Compound	Symmetry	Theory	Remark	Result
HgTlInSnI4	Cm	DFT-r2SCAN	-	highest Γ-point phonon frequency of the simulation cell 105.7 cm^-1; alloy formation enthalpy from the C2/m parent compounds HgTl2SnI4 and HgIn2SnI4 -0.293 meV atom⁻¹
Pb2Sn2Se2STe	Pmmm	DFT-PBEsol	-	highest Γ-point phonon frequency of the simulation cell 151.4 cm^-1
InAl2AsSb2	Cm	PET-MAD-S 1.6 (machine-learned potential)	-	highest Γ-point phonon frequency of the simulation cell 331.2 cm^-1
LaCo3Al2	P6/mmm	DFT-HSE06	doubtful	highest Γ-point phonon frequency of the simulation cell 366.1 cm^-1
MnFe2In3	P4/mmm	MACE-MPA-0 (machine-learned potential)	-	highest Γ-point phonon frequency of the simulation cell 190.0 cm^-1
ScSbTi4O11	Cm	DFT-HSE06	-	highest Γ-point phonon frequency of the simulation cell 955.1 cm^-1
In2SSe2	Cm	DFT-HSE06	-	highest Γ-point phonon frequency of the simulation cell 351.6 cm^-1
ZrSnO4	P212121	DFT-r2SCAN	-	highest Γ-point phonon frequency of the simulation cell 762.5 cm^-1; alloy formation enthalpy from the Pbca parent compounds ZrO2 and SnO2 15.35 meV atom⁻¹